DFT results

| formula | system | functional | remark | initial-state O 1s binding-energy shift (relative to its element's mean in the defect-free film) [eV] | initial-state O 1s binding-energy shift (relative to the same atom without the defect) [eV] |
|---|---|---|---|---|---|
| low-density a-InGaZnO4 (ρ = 5.24 g/cm³) | O atom (bonded to 3 In; 3.98 Å from the defect) at interstitial H (charge +1; as a hydroxyl; nearest metals Zn at 2.6 Å, Zn at 2.6 Å, In at 2.8 Å, In at 2.9 Å and Ga at 3.2 Å) | DFT-r2SCAN | not checked against measurements; a learned potential made the glass; without the cell's charged background, about 0.2 eV higher per unit of positive charge; with the core hole its sign may differ | -0.42 | 0.05 |